First-principles data

## GeSnSeTe (P63mc)
r2SCAN+rVV10 results
E_f: -0.1 eV atom⁻¹

## rubidium thallium copper hydride (RbTlCu₂H₄) (F4̄3m)
PET-OMat-S (machine-learned potential) results
longitudinal sound velocity vl (polycrystalline): 3.469 km/s
aggregate shear-wave velocity VS: 1.501 km/s
θD from elastic constants: 207.5 K